Simulation summary

crystal  case  functional  remark  NQCC C_Q for ¹⁷O [MHz]
reduced-density amorphous InGaZnO₄ (ρ = 5.24 g cm⁻³)  O atom (bonded to 1 Ga and 2 Zn; 2.99 Å from the defect) at an O vacancy holding one H (charge +1; as H on metal; the missing O was bonded to 2 Ga and 1 Zn; nearest metals Ga at 1.7 Å, Ga at 1.8 Å, Zn at 3.4 Å, Ga at 3.9 Å and In at 3.9 Å)  HSE06 on r2SCAN geometries  such values missed their lab check; a learned potential made the glass  4.76